SnSi5C4Ge2 (P3m1), -0.5% uniaxial strain along [1-100] by GGA-PBE → DOS within ~0.4 eV of EF 0.168 states/eV per atom
rhombohedral Ir3La (R-3m), external pressure of 4 GPa by DFT-LDA → DOS within ~0.4 eV of EF 0.877 states/eV per atom
tetragonal Co12MoNb3 (P4/mmm), +2% isotropic strain within the (001) plane by rSCAN → DOS within ~0.4 eV of EF 0.974 states/eV per atom
CuCo2O2S2 (Imma), +1% uniaxial strain along [001], other dimensions held by vdW-DF-cx (remark: doubtful) → DOS within ~0.4 eV of EF 0.571 states/eV per atom